Computed values

formula, space group, case, functional, remark, result
gas-phase dissociation InH2(NHMe)⁻ → InH2 + NHMe⁻, -, -, ωB97M-V//ωB97X-D3(BJ), not checked against measurements, energy change on dissociation at 0 K 2.89 eV
Al(CH2CHCH2)(C2H5)* fragmentation step giving Al(C2H5)* + CH2CHCH2* on a RhAl(110) slab with an Al/Rh mixed termination, -, -, r²SCAN+rVV10//rev-vdW-DF2, this method puts whole depositions too far uphill; a bond is so stretched that an adsorbate may be little more than its pieces, reaction energy at infinite separation of the adsorbed species -0.34 eV
amorphous indium gallium zinc oxide with an atomic ratio of In:Ga:Zn = 3:1:2, -, "O atom (neighbours Ga at 1.83 Å (which has 4 O), Zn at 2.08 Å (4 O), In at 2.18 Å (6 O), In at 2.35 Å (6 O)), defect-free, quenched sample 2, rearranged to a lower form, 1 eV broadening, energy scale calibrated to ZnO's measured peak", r²SCAN with a full core hole, not checked against measurements; a learned potential made the glass, "oxygen K-edge photoabsorption cross section at peak 1 of 2 1.22 Mb; O K-edge XANES peak height (absolute cross section, 2nd of 2 peaks) 0.72 Mb"
CrB-type BV, "Cmcm, no. 63", axes c < a < b, r²SCAN + Boltzmann transport with electron-phonon scattering, this method missed its lab check on Hall coefficients for a constant mean free path, ordinary Hall coefficient for B ∥ a and ωcτ ≪ 1 at 295 K (RH < 0 for electrons) -7.39 ×10⁻¹⁰ m³/C; low-field ordinary Hall constant at 295 K for a field applied along the b direction (positive if hole-like) -2.09 ×10⁻¹⁰ m³/C; ordinary weak-field Hall coefficient at 295 K with the field along the c axis (negative for electron-like carriers) -9.34 ×10⁻¹⁰ m³/C; direction-averaged initial slope dρ_H/dB of the ordinary Hall resistivity at 295 K (negative if electron-like) -6.27 ×10⁻¹⁰ m³/C; lattice-scattering-limited Hall mobility at 295 K based on averages over directions 64 cm²/(V s)
vapor-phase elimination of atomic H from SiH3(NSi2H6) to give SiH2(NSi2H6), -, -, PBE0-D3(BJ)//ωB97X-D3(BJ), not checked against measurements, 0 K bond dissociation energy 3.67 eV
HfRuSi, "Ima2, no. 46", "r2SCAN structure, axes c < a < b", r²SCAN + Boltzmann transport with a constant mean free path, this method missed its lab check; so anisotropic that a polycrystal's value can lie far from the mean, ordinary Hall coefficient for B ∥ a and ωcτ ≪ 1 at 295 K (RH < 0 for electrons) 14.8 ×10⁻¹⁰ m³/C; low-field ordinary Hall constant at 295 K for a field applied along the b direction (positive if hole-like) 3.70 ×10⁻¹⁰ m³/C; ordinary weak-field Hall coefficient at 295 K with the field along the c axis (negative for electron-like carriers) -0.102 ×10⁻¹⁰ m³/C; direction-averaged initial slope dρ_H/dB of the ordinary Hall resistivity at 295 K (negative if electron-like) 6.12 ×10⁻¹⁰ m³/C
2-atom aluminum cluster supported on monolayer PtSe2 in the 1T phase, -, lowest flat-lying form, r²SCAN+rVV10, -, "min. d(Al–Al), intracluster 2.86 angstrom; shortest bond length to surface Se 2.58 angstrom; net atomic charge summed over the cluster, Bader method 1.57 e; Hirshfeld net spin population N↑ − N↓ of the cluster 0.0 μ_B; E_adh (vs. isolated cluster at its as-adsorbed geometry, positive if bound) 2.61 eV"
CH4 adsorbed on Ir(211), -, -, RPBE//rev-vdW-DF2, the same calculation in rev-vdW-DF2 missed its lab check, ΔE_ads (negative for stable adsorption) 0.17 eV
β-Ga2O3, C2/m, "Pd migration by the interstitial mechanism, path: the lowest for long-range travel along one line, charge +2", r²SCAN, a rival form or path lies close; not checked against measurements, "activation volume for migration (positive when the barrier increases with pressure) 2.9 Å3; ∂Em/∂ε_biax in the (001) plane, tensile strain positive -118 meV/%; change in migration barrier per unit tensile strain, uniaxial stress along [100] -60 meV/%"
hexagonal GaN, -, "oxygen substituting for nitrogen neighboring hydrogen in an interstitial position, charge 0, atom: N with 4 Ga at 1.92 to 1.96 Å, 2.4 Å from the defect", HSE06 ΔSCF on r²SCAN geometries, such values missed their lab check, N 1s core-level binding energy shift from the defect-free crystal -0.28 eV
"Be/O co-substituted wurtzite GaN (4.17% of cation sites Be, 4.17% of anion sites O)", -, "stress-free, one quasi-random Ga46Be2N46O2 cell", r²SCAN+rVV10, -, CN_eff(O) 3.7; average length of bonds to O 1.987 angstrom
a-InGaZnO4 (cooling rate 3 K/ps), -, "O atom (bonded to 2 Ga and 2 Zn; 2.49 Å from the defect) at an O vacancy holding one H (charge -1; as H on metal; the missing O was bonded to 2 Ga and 1 Zn; nearest metals Ga at 1.6 Å, Zn at 1.7 Å, Ga at 2.1 Å, Ga at 3.1 Å and Zn at 3.5 Å)", r²SCAN, "not checked against measurements; a learned potential made the glass; it may ionize in a larger cell; metals trap two of the electrons, and in HSE06 such forms are almost never as stable as charge +1; without the cell's charged background, about 0.2 eV higher per unit of positive charge; with the core hole its sign may differ", initial-state O 1s core-level binding energy shift relative to the O average in the defect-free film 0.08 eV; initial-state ΔBE(O 1s) vs. the same atom without the defect -0.30 eV
tetragonal (P42/nmc) ZrO2 co-doped with 3.12 at.% Zn and 3.12 at.% Mo (cation basis), -, "stress-free, one quasi-random Zr30ZnMoO64 cell", r²SCAN+rVV10, not checked against measurements, bulk modulus (Voigt–Reuss–Hill average) 189 GPa; shear modulus (Voigt–Reuss–Hill average) 64 GPa
Mo thermal ALD on Mo(110) with Mo(C6H6)(CO)3 as the precursor and H2O as the co-reactant, -, "doses: 10 Pa for 2 s then 100 Pa for 10 s, with 5 s purges", a mean-field microkinetic model on RPBE//rev-vdW-DF2 (worse than guessing on published processes), "this model missed its lab check; the model has no sink for the precursor's carbon, so any that stays limits growth; saturation is unsure, as dense layers rebuild the surface; self-limited growth, with solid C favoured; the precursor alone deposits more if its residues can form a compound; growth that counts as self-limited may still rise with the dose", net growth per cycle of molybdenum at a deposition temperature of 300 °C 3.4 atoms/nm²
[Ru(C3H3O4)(H2O)4]²⁺ complex in water, -, "octahedral, doublet, ligand bound by 2 carboxyl O, protonated at carboxyl O; ligand, in any protonation state: malonate", ωB97M-V/SMD//B3LYP-D4 with no outer waters, -, partial charge on Ru from IAO population analysis 1.41 e; intrinsic atomic orbital charge on the malonate ligand -0.36 e; mean net charge per inner-sphere water molecule in the intrinsic atomic orbital basis 0.24 e; highest IAO charge on any H atom 0.456 e; integrated spin density on Ru 0.90
gas-phase dissociation Mo(NtBu)Me → Mo(NtBu) + CH3, -, -, PBE0-D3(BJ)//ωB97X-D3(BJ), not checked against measurements; a ground state's spin is unsure, 0 K bond dissociation energy 3.09 eV